Computed values

Crystal & System & Method & Remark & Equilibrium defect charge state at the electrode's Fermi level [e] & Bader electron transfer from the defect to the electrode & Shortest bond distance from the H atom, to a neighboring O [Å] & Bader charge on H [e] \\
\hline
interstitial hydrogen in an m-HfO$_{2}$(010) stack contacted on both sides by TiN(001) electrodes, with an O excess of 7.5 nm⁻² & in m-HfO$_{2}$, 8.4 Å from the electrode surface plane at interface 1, areal density 9.4×10¹³ cm⁻² & HSE06 & one site in one model & 1 & 0.40 & 0.980 & 0.60 \\